Calculated properties

[DFT (LDA)] La3Zn3SiGe2 (space group R32): calculated energy band gap = 0.00 eV
[DFT-HSE06] rhombohedral Ni3C, +2.4% biaxial strain in the (0001) plane: calculated energy band gap = 0.00 eV
[BEEF-vdW] PbGe8Si3 (space group P3m1): calculated energy band gap = 0.00 eV
[DFT (LDA)] PbZn4SeTe4 (space group R3m), on the lattice of CdZn4SeTe4: calculated energy band gap = 0.64 eV
[OFR2] AgCuIn2Te4 (space group I-4), at 1 GPa: calculated energy band gap = 0.32 eV
[DFT-HSE06] CaZnSi2 (space group R-3m): calculated energy band gap = 0.00 eV
[DD-r2SCANH] InHCl (space group I4/mmm): calculated energy band gap = 4.54 eV
[DFT-HSE06] HfTiWSi6 (space group P2): calculated energy band gap = 0.00 eV
[DFT-HSE06] La4O (space group Pm-3m): calculated energy band gap = 0.00 eV
[MS1] ZrInGa2 (space group I-4m2): calculated energy band gap = 0.00 eV
[DD-r2SCANH] Cs2HgClBr3 (space group Immm), +1% biaxial strain in the (100) plane: calculated energy band gap = 3.39 eV
[DFT-HSE06] NaBO2 (space group I-42d): calculated energy band gap = 8.20 eV